First-principles data

compound; space group; case; functional; remark; result
c-indium sesquioxide; -; substitutional Hg on the In site, In site with O coordination number 6 and average bond distance 2.19 Å, supercell moment 1 μB for charge 0, 0 μB for charge -1; HISS + one-dimensional multiphonon theory with HSE06 coupling; "the host also self-traps holes; from an extrapolated curve; other routes probably dominate; such values missed their lab check badly, and real capture can be far faster"; hole capture cross section by direct multiphonon emission at 300 K for the defect in charge state -1 4.4e-17 cm²
rearranged amorphous Si3N4 with NH2 and NH groups; -; one impact of a neutral 25 eV Ne atom, normal incidence, impact line 1.12 Å from a N atom 4.2 Å below the top and 0.41 Å from a Si atom 5.2 Å below the top, slab at 0 K; r²SCAN molecular dynamics; "not checked against measurements; one trajectory, not a mean; a learned potential made the glass"; "final translational energy E_f of scattered Ne 4.02 eV; fraction of incident energy retained by the reflected Ne 16.1 %; final polar angle of the scattered Ne atom relative to the surface normal 40 deg; angle between the incoming and outgoing velocity vectors of the reflected neon 140 deg"
p(2×1)-O/Mo(110) (0.5 ML, threefold hollow); -; "surface Mo atom (bonded to 2 O and 10 Mo, and to Cl of the adsorbate; 1.1 Å below the adsorbate-free surface's top heavy atom; one of 2 alike) beside intact adsorbed WCl5, surface concentration Γ = 0.89 nm⁻²"; r²SCAN ΔSCF on r²SCAN+rVV10 geometries; "its lab check passed, but had no case like this; partly dissociated, with a bond stretched by over 18%; at best metastable, as a reacted form is lower"; initial-state part of BE(Mo 3d5/2) − BE(substrate Mo 3d5/2) 0.47 eV
MoN (molybdenum mononitride); Pnma; Na impurity, chemical-potential range limited by precipitation of the pure elements or by vacancies forming spontaneously, without other compounds as competing phases; PBEsol on r²SCAN geometries; "not checked against measurements; the perfect host can distort, which makes this less sure; this route is in doubt"; "activation energy for interstitial diffusion at equilibrium under Mo-rich conditions, referenced to the most stable site 9.44 eV; activation energy for interstitial diffusion at equilibrium under N-rich conditions, referenced to the most stable site 10.51 eV"